Simulation summary

With PBEsol on HSE06 geometries, we obtain for Ga on N's site in wurtzite GaN (P63mc) (charge +1, spin 3/2, about C3v symmetry, nucleus: Ga with 4 N at 1.96 to 1.97 Å, 3.27 Å from the atom with the most spin) (remark: the isotropic part lacks core polarization) a ⁶⁹Ga isotropic hyperfine coupling of -8.32 MHz and an axial hyperfine coupling constant b of ⁶⁹Ga (with A∥ = a + 2b) of 0.20 MHz.